m-hafnia, Ir dopant on a Hf site, charge -2, spin 1/2, about C1 symmetry, nucleus: Hf with 7 O at 2.05 to 2.27 Å and 1 Ir at 2.85 Å, 2.85 Å from the atom with the most spin
functional: HSE06
remark: this charge is never the stable one
spin density integrated over the atom's Voronoi cell: -0.005 electrons
integrated d spin density inside the atomic PAW sphere: -0.003 electrons